We ran r2SCAN+D3(BJ)-ATM on Sc6Pd3Li2Ag intermetallic [Immm] and found that its calculated band gap is 0.00 eV.

When CaMgIn intermetallic [P4/nmm] is calculated with DFT (LDA), the average volume per atom is 25.9 A^3/atom.

We ran HISS+SOC on TaPt2Cu intermetallic [Pmmm] and found that its N(E) within ~0.2 eV of E_F is 0.329 states/eV per atom and its mean Fermi speed is 7.932 10⁵ m/s.

When tantalum vanadium tungsten silicide (TaVWSi6) [Fmm2] is calculated with rSCAN, the average volume per atom is 13.6 A^3/atom.

We ran DFT-PBEsol on MoSi2-type Au2Al ((110) plane strained biaxially by +2%) (remark: without LO-TO splitting) and found that its highest optical phonon frequency at Γ is 233 cm⁻¹.

When magnesium lead iodide (Mg2PbI6) [C2/m] is calculated with DSH, the calculated band gap is 3.89 eV.

When YLu2F3Br6 [C2/m] (ε_[001] = -0.5%, uniaxial) is calculated with r2SCAN+D3(BJ), the ΔE vs. the undeformed cell is 0.080 meV per atom and the uniaxial stress (tension positive) is -0.184 GPa.

We ran HSE06+D3(BJ) on IF3 [Cmc21] and found that its calculated direct band gap is 3.857 eV.

We ran SevenNet-0 (machine-learned potential) on YTiPdCu [F-43m] (remark: doubtful: the cell is unstable against strain in DFT) and found that its Voigt–Reuss–Hill shear modulus is 10.72 GPa, its Young's modulus (Voigt–Reuss–Hill average) is 30.98 GPa, its elastic stiffness c11 is 112.8 GPa, its elastic stiffness c12 is 84.67 GPa, its elastic stiffness c44 is 8.94 GPa and its Poisson's ratio (Hill) is 0.445.

We ran MACE-MPA-0 (machine-learned potential) on nickel gold silicide (NiAu2Si) [I4/mmm] and found that its enthalpy of formation is 0.10 eV atom⁻¹.

When In6As2Se3S [C2] is calculated with DFT-PBEsol, the ρ is 6.616 g/cc, the nearest-neighbor distance averaged over all atoms is 2.814 Å, the lattice parameter a is 6.968 Å, the lattice constant b is 12.13 Å, the c is 6.968 Å and the lattice parameter β (conventional cell) is 109.2 °.

When CsRb3K2As2 [P3m1] is calculated with DFT-HSE06, the calculated band gap is 0.53 eV.